DFT results

bare (110)-oriented molybdenum surface, N atom (bonded to C and Mo, and to Mo of the surface; one of 2 alike) of intact adsorbed Mo(NtBu)2(NMe2)2, surface coverage 0.65 nm⁻² by r2SCAN on r2SCAN+rVV10 geometries (remark: at best metastable, as a reacted form is lower) → N Bader charge (ground state) -1.21 e, final-state Bader charge of N, including the core-hole charge -1.18 e, screening electrons gained by the adsorbate with the core hole (Bader count, which overstates charge transfer) 0.88
hydroxylated monoclinic HfO2(-111), with 2.3 terminal OH, 2.3 bridging OH and 2.3 H2O per nm², N atom (in C6H19HfN3; bonded to 2 C and Hf) of reacted Hf(NMe2)4 (split into C6H19HfN3 (with H from the slab, on Hf and O) and C2H7N (with H from the slab, with no bond to the surface)), coverage 0.76 per nm² by r2SCAN on r2SCAN+rVV10 geometries (remark: other products may be lower) → N Bader charge (ground state) -1.30 e, final-state Bader charge of N, including the core-hole charge -1.20 e, screening electrons gained by the adsorbate with the core hole (Bader count, which overstates charge transfer) 0.19